Calculated properties

OFR2 predicts that Ir3Zn2Ga [Cmmm] has a DOS within ~0.4 eV of E_F of 0.462 states/eV per atom.
DFT-PBEsol predicts that La4YSe5(001) [#87] (6.0-Å-thick slab) has a workfunction of 2.82 eV.
DFT (LDA) predicts that substitutional gallium on the cadmium site (Ga_Cd) (site 1 of 2) in ordered Mg0.25Cd0.75Te [#25] (1 of 12 replaced) (remark: doubtful: it includes the strain energy of another functional's geometry) has a substitutional energy of 0.52 eV.
DFT-PBEsol predicts that substitutional iron on the vanadium site (Fe_V) in TiVPt6 [#123] (1 of 4 replaced) has a DOS within ~0.4 eV of E_F of 0.899 states/eV per atom, a degree of spin polarisation around E_F of 22.61 %, a net μ_spin per cell of 7.881 Bohr magnetons and a largest on-site spin moment of 3.334 Bohr magnetons.
DFT-r2SCAN gives Ba2Sr2Zn(110) [#139] (8.7-Å-thick slab) a workfunction of 2.51 eV.
r2SCAN+SOC predicts that Nb5GaSb2 [#15] has a DOS within ~0.4 eV of E_F of 0.534 states/eV per atom.
DFT-r2SCAN predicts that Rh3Pt [#139] has a length of lattice vector a of 3.833 angstrom, a unit-cell parameter c of 7.678 angstrom, a density of 14.83 g/cm³, an average distance from each atom to its closest neighbor of 2.710 angstrom and a shortest nearest-neighbor distance of 2.710 angstrom.
DFT-r2SCAN predicts that a neutral vacant indium site (Va_In) (next to 3 As and 1 P) in ordered In0.4Ga0.6P0.8As0.2 [#8] (30 atoms/cell) has an average nearest-neighbor outward relaxation at the defect site of -0.398 angstrom and a largest displacement of a host atom of 0.452 angstrom.
DFT-PBEsol predicts that YZrP2(10-10) [#166] (7.7-Å-thick slab) has a surface energy of 2.09 J/m².
r2SCAN+rVV10 gives the (010) surface of Y2BiSbO8 [Cmmm] (7.2 Å film) a surface energy of 0.81 J/m².
PET-MAD-S 1.6 (machine-learned potential) predicts that substitutional nitrogen on the carbon site (N_C) in Nb2AuC [#194] (1 of 8 replaced) has a substitutional energy of -0.86 eV.
HSE03 predicts that TaCo3(0001) [#194] (4.1-Å-thick slab) has a magnetization M of 0.72 μ_B/atom.
PET-MAD-S 1.6 (machine-learned potential) predicts that the (11-20) surface of NbMoN2 [P63/mmc] (7.2 Å film) has a surface energy of 2.76 J/m².
DFT-r2SCAN predicts that Ta3W2Mo(11-20) [#156] (6.8-Å-thick slab) has a workfunction of 4.83 eV.
PBEsol+SOC predicts that the (110) surface of DyPd2In [Fm-3m] (4.7 Å film) has a magnetization M of 1.13 μ_B/atom.
DFT-PBEsol gives Mg4La5Al [P4/mmm] a V/N of 29.1 Å³ per atom.